Simulation summary

Calculations on AlAuSeTe (I212121, orthorhombic) with r²SCAN yield a harmonic mean of the directional hole effective masses of 0.262 mₑ.

With r²SCAN, we obtain for AlB3SbAs3 (Pm, monoclinic) a harmonic mean of the directional hole effective masses of 0.271 mₑ.

Calculations on ScAuTe2 (I-42d, tetragonal) with r²SCAN yield a harmonic mean of the directional hole effective masses of 1.034 mₑ.

With N12, we obtain for Ag2K2Rb2AsP (Pm, monoclinic) a harmonic mean of the directional hole effective masses of 2.416 mₑ, a Hill shear modulus of 9.96 GPa, a polycrystalline Young's modulus (Hill) of 25.65 GPa, an ω_max(Γ) of the simulation cell of 292.9 cm^-1, an energy relative to the composition-weighted average of RbKAgP and RbKAgAs in their P21/m forms of 1.148 meV/atom and a Poisson's ratio (Voigt–Reuss–Hill average) of 0.288.

Calculations on strontium thiogallate (I422, tetragonal) with r²SCAN yield a harmonic mean of the directional hole effective masses of 0.867 mₑ.

With TASK, we obtain for Ga2Mg2Se3Te2 (P-3m1, trigonal) a harmonic mean of the directional hole effective masses of 0.573 mₑ.

With LAK, we obtain for MgCu2GeSe4 (I-42m, tetragonal) a harmonic mean of the directional hole effective masses of 0.362 mₑ.

Calculations on GaAsS4 (I-4, tetragonal) with PBEsol (remark: doubtful) yield a harmonic mean of the directional hole effective masses of 0.849 mₑ.